Calculated properties

## Cs15AgPd8I16Cl32(011) surface in Imm2
r2SCAN meta-GGA results
surface energy: 0.12 J m-2

## Co3NiPt4 in P4mm, (001) surface
r2SCAN meta-GGA results
surface energy: 1.79 J m-2

## LiPt2Al(331) surface in Fm-3m
r²SCAN+rVV10 results
surface energy: 1.80 J m-2

## Th3Si4(001) surface in Immm
r2SCAN meta-GGA results
surface energy: 1.15 J m-2

## ordered SnTe0.5Se0.5(10-17) surface in R3m
r²SCAN+rVV10 results
surface energy: 0.37 J m-2

## MnFe4Ga(-221) surface in P-1
r2SCAN meta-GGA results
surface energy: 2.05 J m-2

## Sc4Zr2Cu8Be12Zn3(10-1) surface in C2/m
r2SCAN meta-GGA results
surface energy: 1.88 J m-2

## PtSnI6(0001) surface in R-3
r²SCAN+rVV10 results
remark: may be polar
surface energy: 0.36 J m-2

## ScHf4N5(10-17) surface in R-3m
r2SCAN meta-GGA results
surface energy: 1.81 J m-2

## Mg2Cd2TeS3 in Pmn21, (120) surface
r²SCAN+rVV10 results
surface energy: 0.51 J m-2

## WNiPt in Ama2, (001) surface, no spin
r2SCAN meta-GGA results
surface energy: 2.94 J m-2

## Ca12Al14O33 in I-4, (100) surface
r2SCAN meta-GGA results
remark: may be polar
surface energy: 1.16 J m-2